DFT results

Crystal; System; Functional; Remark; Result; lab value
Fm-3m LaSe(100) on Amm2 BaTiO3(100); -; r2SCAN+rVV10 with HSE06 band edges; this method failed a lab check: a barrier's change between two metals on one substrate; "n-SBH 0.17 eV; p-SBH 3.34 eV"; -
hexagonal TiSe(10-10) on top of TiO2(101) [I4_1/amd]; -; r2SCAN+rVV10 with HSE06 band edges; this method failed a lab check: a barrier's change between two metals on one substrate; "n-SBH 0.08 eV; p-SBH 3.52 eV"; -
tetragonal Ta5Si3(101) on top of orthorhombic AlGaN2(100) [wurtzite (11-20)]; -; r2SCAN+rVV10 with HSE06 band edges; this method failed a lab check: a barrier's change between two metals on one substrate; "n-SBH 1.85 eV; p-SBH 2.54 eV"; -
IrSn2–Si(001) interface; -; r2SCAN with HSE06 band edges; this method failed its lab check; "n-SBH 0.73 eV; p-SBH 0.39 eV"; -
orthorhombic CrB(021) on top of zircon-type HfSiO4(110); -; r2SCAN+rVV10 with HSE06 band edges; this method failed a lab check: a barrier's change between two metals on one substrate; "n-SBH 2.71 eV; p-SBH 4.58 eV"; -
Cmcm NbB(010) on C2/c BiO2(001); -; r2SCAN+rVV10 with HSE06 band edges; this method failed a lab check: a barrier's change between two metals on one substrate; "n-SBH -0.06 eV; p-SBH 2.37 eV"; -
LaPd5 on Si(001); -; r2SCAN with HSE06 band edges; this method failed its lab check; "n-SBH 0.50 eV; p-SBH 0.62 eV"; -
PdBi2/1L-MoSSe (Se side down) contact; -; r2SCAN+rVV10 with HSE06 band edges; this method failed a lab check: a barrier's change between two contacts, against spectra; "n-SBH 0.494 eV; p-SBH 1.454 eV"; -
NiB–Ga2AsP(001) interface; -; r2SCAN with HSE06 band edges; this method failed its lab check; "n-SBH 0.86 eV; p-SBH 0.94 eV"; -
As substituting for Ge at the NiGe(101)/Ge(111) interface; incorporated dose: 1.79x10^14 at/cm2; DFT (r2SCAN); "a lone dopant may differ; an idealized interface; this method failed its lab check"; "Schottky barrier height for electrons 0.27 eV; Schottky barrier height to p-type material, φBp 0.09 eV"; -
cubic Nb3Ge(110) on top of cubic La2Hf2O7(110); -; r2SCAN+rVV10 with HSE06 band edges; this method failed a lab check: a barrier's change between two metals on one substrate; "n-SBH 1.73 eV; p-SBH 4.18 eV"; -
Al–ZnO(0001) interface; -; r2SCAN with HSE06 band edges; this method failed its lab check; "n-SBH -0.17 eV; p-SBH 2.67 eV"; Al on ZnO: Schottky barrier for electrons 0 eV (single crystal, nonpolar face, vacuum-cleaved)
B2 HoRh(110) on top of cubic GeTe(110); -; r2SCAN+rVV10 with HSE06 band edges; "this method failed a lab check: a barrier's change between two metals on one substrate; 4f levels left out"; "n-SBH 0.39 eV; p-SBH -0.11 eV"; -
bcc Nb(110) on top of orthorhombic CrSBr(001); -; r2SCAN+rVV10 with HSE06 band edges; this method failed a lab check: a barrier's change between two metals on one substrate; "n-SBH 0.37 eV; p-SBH 1.36 eV"; -
hexagonal Pd2Si(11-21) on top of tetragonal SnO2(101); -; r2SCAN+rVV10 with HSE06 band edges; this method failed a lab check: a barrier's change between two metals on one substrate; "n-SBH 0.03 eV; p-SBH 2.82 eV"; -
Ta2AlC–diamond(001) interface; -; r2SCAN with HSE06 band edges; this method failed its lab check; "n-SBH 3.81 eV; p-SBH 1.48 eV"; -